Calculated properties

1. Ge(100)-(2×1) with two H per dimer, one on each dimer atom, SiH2Cl2 adsorbed, at a gas pressure of 10 Pa, in a 1.28 nm² simulation cell: transition-state theory on optB88-vdW//r2SCAN+rVV10 (remark: not checked against measurements) log10(θ) at adsorption-desorption equilibrium for the intact molecule, 250 °C, reactions ignored -8.8
2. a-HfO2 slab with 6.7 surface OH per nm², reaction [C4H9S]* + MoCl5 → Cl* + [C4H9S]MoCl4 at a full inhibitor layer of butanethiol (bound by BuSH + OH* → C4H9S* + H2O; 3.3 per nm²), 1.19 nm² surface unit cell: r2SCAN+rVV10 (remark: an unconfirmed saddle; one patch of a glass that a learned potential made) length of the reacting Mo–S bond in the transition-state structure 2.39 Å, length of the reacting Cl–Hf bond in the transition-state structure 3.20 Å, length of the reacting Mo–Cl bond in the transition-state structure 2.46 Å, length of the reacting S–Hf bond in the transition-state structure 2.86 Å
3. wurtzite Al0.75Sc0.25N with Ca on 4.17% of the cation sites and Zr on 4.17% of the cation sites, stress-free, one quasi-random Al32Sc12Zr2Ca2N48 cell, uniform polarization reversal through the layered hexagonal structure: DFT-PBEsol (remark: not checked against measurements) activation barrier for ferroelectric switching 71.1 meV per formula unit, energy of the polarization-reversed state with respect to the starting state, for a fixed dopant arrangement 17.0 meV per formula unit, switched charge density along c divided by two (P_s) 107.7 μC/cm²
4. (111)-oriented silicon in which every top surface atom carries one H atom, etch step (*Si)GeHCl2 + H2O(g) → *SiH + GeHCl2(OH)(g) (H2O breaking the last Ge-Si back bond), 1.15 nm² supercell: transition-state theory on RPBE//r2SCAN+rVV10 (remark: r2SCAN+rVV10 missed its lab check on barriers) log10 of the reaction rate per free site in s⁻¹ from the gas phase at 1 Torr and 25 °C -29.7, log10 of the reaction rate per free site in s⁻¹ from the gas phase at 1 Torr and 250 °C -16.0, log10 of the reaction rate per free site in s⁻¹ from the gas phase at 1 Torr and 600 °C -8.6
5. Ru(cyclo[CH2CHCHCHCHCH])(PhEt) adsorbed on Ru(0001), PhEt: ethylbenzene: rev-vdW-DF2 d_Ru–H of the adsorbed species 1.88 Å
6. the gas-phase ion-pair formation e⁻ + ZrMeF3 → ZrMeF2⁺ + F⁻ + e⁻: CCSD(T)//ωB97X-D3(BJ) (remark: not checked against measurements) reaction threshold energy from thermochemistry at 0 K 10.87 eV
7. the reaction AlHCl2* → AlCl2* + H* on Ni(111): harmonic transition-state theory on rev-vdW-DF2 (remark: this method missed its lab check on barriers; the saddle is mainly another motion than the bond's breaking) log10 of the forward rate constant in s⁻¹ at 200 °C 11.3, log10 of the forward rate constant in s⁻¹ at 300 °C 11.6, log10 of the forward rate constant in s⁻¹ at 400 °C 11.8, log10 of the reverse rate constant in s⁻¹ at 300 °C, per site at unit coverages 4.3, log10 of the reaction probability per gas-surface collision at 300 °C 0.0
8. electron-impact cracking of POCl gas to PCl⁺ + O + 2e⁻: PBE0-D3(BJ)//ωB97X-D3(BJ) (remark: not checked against measurements) reaction threshold energy from thermochemistry at 0 K 15.54 eV
9. cubic boron monoarsenide, phosphorus in an interstitial position (P_i), 1×10²⁰ cm⁻³ of defects in the -1 charge state, neglecting phonon-carrier scattering: PBEsol (partly with r2SCAN force constants) + T-matrix and Boltzmann transport (remark: the same calculation in r2SCAN missed its lab check on dopants that give free carriers; from a small supercell, whose images affect the defect strongly) lattice thermal conductivity κ_L at 300 K for a boundary mean free path of 20 nm 16.0 W/(m·K), lattice thermal conductivity κ_L at 300 K for a boundary mean free path of 100 nm 36.2 W/(m·K), lattice thermal conductivity κ_L at 300 K for a boundary mean free path of 1000 nm 63.9 W/(m·K)
10. isolated system of one neutral argon atom and one neutral tellurium atom, for the lowest-energy unrestricted determinant found: scalar-relativistic PBE0 (remark: unlike r2SCAN's) net number of unpaired spins at a separation of 0.3 Å 0.00, net number of unpaired spins at a separation of 0.9 Å 0.00
11. the reaction Al(N(CH3)2)3Cl* → Al(N(CH3)2)3* + Cl* on Al/Sc-terminated Al3Sc(111): harmonic transition-state theory on optB88-vdW//rev-vdW-DF2 (remark: the same calculation in rev-vdW-DF2 missed its lab check on barriers) log10 of the forward rate constant in s⁻¹ at 200 °C 7.3, log10 of the forward rate constant in s⁻¹ at 300 °C 8.6, log10 of the forward rate constant in s⁻¹ at 400 °C 9.5, log10 of the reverse rate constant in s⁻¹ at 300 °C, per site at unit coverages 6.0
12. BN (space group F-43m), B on N's site, charge -2: DFT (r2SCAN) (remark: such values missed their lab check, which had only other elements) defect-induced change in the 1s binding energy of one boron atom 0.0 Å from the center of the defect (initial-state model, relative to the perfect crystal) -9.58 eV, mean initial-state B 1s binding energy shift of 4 atoms at 1.6 Å from the defect centre, relative to the pristine crystal -3.70 eV
13. amorphous SiO2 with 4.1 Si-CH3 per nm², reacted CF2 (turned into CHF2 (with H from the slab, on C)), coverage 0.69 per nm²: r2SCAN on r2SCAN+rVV10 geometries (remark: one small patch, and a learned potential made the glass; other products may be lower) adsorbate-induced vacuum level shift relative to the adsorbate-free surface 0.33 eV
14. non-crystalline In–Ga–Zn oxide with [In]:[Ga]:[Zn] = 4:1:1, In atom (bonded to 6 O at 2.06 to 2.48 Å), quenched structure 1, no defects: LAK on r2SCAN geometries (remark: such values missed their lab check, which had only other elements; a learned potential made the glass) ¹¹⁵In quadrupolar coupling constant C_Q 304 MHz
15. Si(CH3)(OCH(CH2N(CH3)2)(CH3)) adsorbed on Cu(111): rev-vdW-DF2 nearest surface Cu distance from adsorbate Si 2.33 Å, d_C–Si of the adsorbed species 1.89 Å, d_Si–O of the adsorbed species 1.68 Å, d_O–C of the adsorbed species 1.42 Å, C-C bond length of the adsorbed species 1.52 Å, d_C–N of the adsorbed species 1.48 Å
16. gas-phase electron-impact dissociative ionization Zr(SH)3 + e⁻ → SH⁺ + Zr(SH)2 + 2e⁻: PBE0-D3(BJ)//ωB97X-D3(BJ) (remark: not checked against measurements; a ground state's spin is unsure) reaction threshold energy from thermochemistry at 0 K 14.30 eV